Computed values

1. Ru(0001) with one hcp-bound O atom per four top-layer Ru atoms (2×2 periodicity), C atom (in C5H5; bonded to H and 2 C, and to Ru of the surface; C-C 1.42 to 1.46 Å, C-surface Ru 2.40 Å; one of 2 alike) of the adsorbed product of the step RuCp2 → Ru(C5H5)* + C5H5*, adsorbed at an areal density of 0.99/nm²: RPBE ΔSCF on r2SCAN+rVV10 geometries (remark: not checked against measurements; the product may have lower forms) C 1s XPS chemical shift vs. C bonded to H, 2 C and Ru in RuCp2 vapor with the work function of the adsorbate-free surface added -0.68 eV
2. α-cristobalite SiO₂(101) with 4.9 Q³ silanols/nm², C atom (in C4H11NSi; bonded to 3 H and Si; one of 2 alike) of the adsorbed product of the step O-SiMe2(NMe2)* + H → O-SiMe2(NMeCH2)* + H2 (earlier: SiMe2(NMe2)2 binds at O-H and loses NMe2 as HNMe2), adsorbed at an areal density of 0.61/nm²: HSE06 ΔSCF on r2SCAN+rVV10 geometries (remark: not checked against measurements; the product may have lower forms) change in C 1s binding energy from that of C bonded to one Si and 3 H in bis(dimethylamino)dimethylsilane vapour 0.38 eV
3. a-Al₂O₃ (7.2 OH/nm²), C atom (bonded to O and 2 C; C-O 1.27 Å, C-C 1.39 to 1.54 Å) of intact adsorbed hexafluoroacetylacetone (enol), adsorbed at an areal density of 0.90/nm²: PBEsol ΔSCF on r2SCAN+rVV10 geometries (remark: not checked against measurements; one small patch, and a learned potential made the glass; the surface is metastable, as it has a lower form; less sure, as electrons probably drifted into a level that the hole pulls down) relative C 1s binding energy (zero at C bonded to O and 2 C in Hhfac vapour, 1.31, 1.36 and 1.52 Å from the neighbouring heavy atoms) -1.14 eV
4. clean monoclinic HfO₂(-111) slab, C atom (in C3H9Si; bonded to 3 H and Si; one of 3 alike) of the adsorbed product of the step SiMe3(NMe2) → SiMe3* + NMe2*, adsorbed at an areal density of 0.76/nm²: HSE06 ΔSCF on r2SCAN+rVV10 geometries (remark: not checked against measurements; the product may have lower forms) XPS chemical shift of C 1s with respect to C bonded to 3 H and one Si in gaseous (dimethylamino)trimethylsilane -0.21 eV
5. β-Si₃N₄(0001) termination carrying 6.0 NH₂ + 6.0 NH per nm², C atom (in C9H17HfN2; bonded to H, 2 C and Hf; one of 5 alike) of the adsorbed product of the step N-H* + HfCp(NMe2)3 → N-Hf(C5H5)(NMe2)2* + HNMe2, adsorbed at an areal density of 0.67/nm²: r2SCAN ΔSCF on r2SCAN+rVV10 geometries (remark: not checked against measurements; the product may have lower forms) C 1s XPS chemical shift vs. C bonded to H, 2 C and Hf in the free HfCp(NMe2)3 molecule -0.91 eV, initial-state part of the C 1s shift (relative to C bonded to H, 2 C and Hf in gaseous HfCp(NMe2)3) -0.14 eV, final-state (screening) part of the C 1s shift (relative to C bonded to H, 2 C and Hf in gaseous HfCp(NMe2)3) -0.77 eV
6. Mo(110), with half a layer of O in threefold hollows (2×1), C atom (in C3H9Si; bonded to 3 H and Si; one of 3 alike) of reacted SiMe3Cl (split into C3H9Si (on O) and Cl (on Mo)), coverage 0.89 per nm²: r2SCAN ΔSCF on r2SCAN+rVV10 geometries (remark: not checked against measurements; other products may be lower) chemical shift of the carbon 1s binding energy relative to C with 3 H and one Si as neighbours in chlorotrimethylsilane vapour, with the surface's pre-adsorption work function added -1.03 eV, initial-state part of the C 1s shift (relative to C bonded to 3 H and Si in gaseous SiMe3Cl, after adding the adsorbate-free surface's work function) 0.64 eV, final-state (screening) part of the C 1s shift (relative to C bonded to 3 H and Si in gaseous SiMe3Cl, after adding the adsorbate-free surface's work function) -1.67 eV
7. Si(100)-(2×1):H with H–Si–Si–H dimers, C atom (in C11H21O2; bonded to H and 2 C) of reacted 2,2,6,6-tetramethyl-3,5-heptanedione (enol) (turned into C11H21O2 (with H from the slab, on Si)), adsorbed at an areal density of 0.42/nm²: HSE06 ΔSCF on r2SCAN+rVV10 geometries (remark: not checked against measurements; other products may be lower) core-level C 1s binding-energy shift (relative to C bonded to H and 2 C in gaseous Hthd) -1.32 eV